Simulation summary

amorphous Ga-Zn-O with Ga:Zn = 1:2, O atom (of those within 4 Å) whose 1s level changes most at an O vacancy holding one H (charge +1) / HSE06 ΔSCF on r2SCAN geometries (remark: not checked against measurements; a learned potential made the glass; some sites include a lasting rearrangement of the glass) / scatter (1σ) of the core-level O 1s binding-energy shift (over 5 sites): 0.31 eV
dissociation of gaseous TiCl(OH)2 into TiCl(OH) and OH / r2SCAN-D4//ωB97X-D3(BJ) (remark: not checked against measurements) / bond dissociation energy at 0 K: 5.08 eV
amorphous Ga-Zn-O with Ga:Zn = 1:5, Ga atom (bonded to 4 O; 3.78 Å from the defect) at an O vacancy holding one H (charge +1; as H on metal; the missing O was bonded to 4 Zn; nearest metals Zn at 1.8 Å, Zn at 1.9 Å, Zn at 1.9 Å, Zn at 2.7 Å and Ga at 3.8 Å) / LAK on r2SCAN geometries (remark: such values missed their lab check; a learned potential made the glass) / quadrupole coupling C_Q of ⁷¹Ga: 29.7 MHz
α-aluminium trifluoride in R-3c, Zr_Al, chemical potentials referenced to the elemental phases / r2SCAN with HSE06 band edges (remark: not checked against measurements) / formation energy with Fermi level in mid gap: -0.22 eV / most stable charge with Fermi level in mid gap: 1 e
Al7BN8 in Cm, C_i, alloy with ordered site occupancies / G0W0 from r2SCAN + r2SCAN relaxation energies (remark: a lower state may be missing; the host's gap may be too narrow; not converged with the cell's size; not checked against measurements) / transition level above valence band (+2/0): 2.87 eV / transition level above valence band (0/-1): 3.91 eV / transition level above valence band (-1/-2): 4.11 eV
amorphous Si3N4 with 4.3 NH2 and 4.3 NH per nm², reaction N-H* + Ru(dmpd)2 → N-Ru(dmpd)* + Hdmpd (Ru(dmpd)2 = bis(2,4-dimethylpentadienyl)ruthenium) at a full inhibitor layer of acetic acid (bound by AcOH + NH2* → C2H3O2* + NH3; 4.3 per nm²), less one molecule per cell,, 1.16 nm² cell, gas at 10 Pa / transition-state theory on optB88-vdW//r2SCAN+rVV10 (remark: not checked against measurements; a spectator ligand has slipped on or left its metal; its edge-sharing tetrahedra may be unusually reactive; one patch of a glass that a learned potential made; the slab has a lower form; with estimated vibrations) / log10 of the net rate per site in s⁻¹, ignoring competing reactions (150 °C): -24.6 / log10 of the net rate per site in s⁻¹, ignoring competing reactions (250 °C): -20.3 / log10 of the net rate per site in s⁻¹, ignoring competing reactions (350 °C): -17.4
an O vacancy near the interface of SiO2 on Si3N4, 4.1 Å into the amorphous SiO2 from interface 2, at a site bonded to 2 Si / TASK (remark: one site in one model; a metastable level in HSE06; the same calculation in HSE06 missed its lab check) / transition level above valence band of amorphous Si3N4 (+1/0): 1.28 eV
the gas-phase reaction MoCl5(NCMe) → MoCl5 + MeCN, NCMe: acetonitrile / PBE0-D3(BJ) (remark: this method missed its lab check) / bond dissociation enthalpy at 298 K: 61.6 kJ/mol / reaction entropy at 298 K and 1 bar: 149 J/(mol K)
N on O's site in amorphous InGaZnO4, at an O site originally bonded to Zn at 1.97 Å, In at 2.06 Å, In at 2.20 Å, In at 2.21 Å / HSE06 (remark: a learned potential made the glass; not checked against measurements, and a related check on crystals missed; a single hole may be bound too weakly; one site in one model) / transition level below conduction band (+1/0): 1.70 eV / transition level below conduction band (0/-1): 1.14 eV / transition level above valence band (+1/0): 0.68 eV / transition level above valence band (0/-1): 1.24 eV
bixbyite In2O3 in Ia-3, F on O's site next to Mg on In's site, charge 0, on the In site with 6 O at 2.18 Å, atom: Mg with 5 O at 2.06 to 2.14 Å and 1 F at 2.17 Å, part of the defect / HSE06 ΔSCF on r2SCAN geometries (remark: such values missed their lab check, which had only other elements; the frozen core may make Mg's shifts 10 to 20% too large) / core-level Mg 2p binding-energy shift (relative to Mg on In's site at charge -1): 0.54 eV
SiO2(101) surface (α-cristobalite) bearing 4.9 OH/nm² as single silanols, reaction O-Hf(C5H5)(NMe2)2* → O-Hf(C5H5)(NMeCH2)* + HNMe2 (hydrogen transfer between ligands; following O-H* + HfCp(NMe2)3 → O-Hf(C5H5)(NMe2)2* + HNMe2; the grafted Hf is bonded to one O of the surface), surface supercell of 1.63 nm² / ωB97M-V//r2SCAN+rVV10 (remark: not checked against measurements) / activation barrier: 1.68 eV / reverse barrier (from the adsorbed products): 0.96 eV
amorphous In-Ga-O with In:Ga = 1:2, Ga atom (bonded to 5 O; 2.33 Å from the defect) at interstitial H (charge -1; as a hydroxyl; nearest metals Ga at 2.3 Å, Ga at 2.6 Å, Ga at 2.7 Å, In at 2.8 Å and Ga at 3.1 Å) / r2SCAN (remark: not checked against measurements; a learned potential made the glass; metals trap two of the electrons, and in HSE06 such forms are almost never as stable as charge +1; includes a lasting rearrangement of the glass; without the cell's charged background, about 0.2 eV higher per unit of positive charge; with the core hole its sign may differ) / initial-state Ga 1s binding-energy shift (relative to its element's mean in the defect-free film): 0.19 eV / initial-state Ga 1s binding-energy shift (relative to the same atom without the defect): -0.18 eV